DFT results

According to TASK, interstitial O near the interface of SiO2 on the polar faces of Al0.25Ga0.75N (0.5 Å into the amorphous SiO2 from interface 2, the N face, (000-1), of Al0.25Ga0.75N against SiO2, bonded to 1 Ga + 1 Si at charge +2, bonded to 1 Ga + 1 Si at charge -2) (remark: one site in one model; a metastable level in HSE06; the defect moves or rebonds away from this site; its depth differs with its charge; the same calculation in HSE06 missed its lab check) has a (0/-1) charge transition level above the VBM of Al0.25Ga0.75N of 2.60 eV.